Calculated properties

Crystal, Symmetry, Case, Functional, Remark, ΔHf [eV per atom], lab value
Ni2AsBi, P-6m2, -, PBEsol, -, -0.13, -
ZnO (zinc monoxide), -, -, PBE, -, -1.52, "formation enthalpy = -350.46 kJ/mol (single crystal, 298.15 K, calorimetry)"
rhombohedral CdZn5O6, R3, -, PBEsol, -, -1.40, -
NaNbO2, P63/mmc, -, SevenNet-0 (machine-learned potential), -, -2.21, -
monoclinic ZrCl4 (zirconium chloride), P2/c, -, r²SCAN+rVV10, doubtful: it includes the strain energy of another functional's geometry, -2.15, "formation enthalpy = -980.5 kJ/mol (single crystal, 298 K)"
ScAlN2, P4/mmm, -, PBEsol, doubtful: it includes the strain energy of another functional's geometry, -1.54, -
monoclinic ZrMoSe4, Cm, -, PBE+D3(BJ), -, -0.85, -
orthorhombic PdSeS, Pca2_1, -, LDA, doubtful: it includes the strain energy of another functional's geometry, -0.33, -
TaWN2, P3m1, -, PBE, -, -0.37, -
monoclinic MoReS2Te2, Cm, -, r²SCAN+rVV10, doubtful: it includes the strain energy of another functional's geometry, -0.38, -
rhombohedral GeSb2STe3, R3m, "2D sheet, 1 layer thick", r²SCAN+rVV10, doubtful: it includes the strain energy of another functional's geometry, -0.07, -
tetragonal VNbO4, I4_1md, -, WC, doubtful: it includes the strain energy of another functional's geometry, -2.66, -
tetragonal ordered HfSn0.5Ge0.5Si2O8, P-4m2, -, SevenNet-l3i5 (machine-learned potential), -, -2.55, -
GaAl2Sb3, P3m1, -, PET-OMAD-S (machine-learned potential), -, -0.12, -
trigonal ordered ZnS0.75Se0.25, P3m1, -, PET-OMat-S (machine-learned potential), -, -0.78, -
orthorhombic BaZrTe6, Amm2, -, vdW-DF-cx, doubtful: it includes the strain energy of another functional's geometry, -0.72, -
SnGeSi4, C2221, -, PET-OMAD-S (machine-learned potential), -, 0.08, -
GaAsP2, Cm, -, PET-OMat-S+D3(BJ) (machine-learned potential), -, -0.02, -
rhombohedral GeSb2Se2Te2, R3m, "2D sheet, 1 layer thick", vdW-DF-cx, -, -0.14, -
hexagonal RbSrCO3F, P-6m2, -, r2SCAN, -, -2.62, -
Hf2ZrTi3NiAl2, Pm, -, LDA, -, -0.29, -
LaBi3, Pm-3m, -, PBEsol, -, -0.62, -
orthorhombic Mg3Cu3Ag2, C222, -, PBEsol, -, -0.06, -
rhombohedral TaMo2N3, R32, -, PBEsol, -, -0.81, -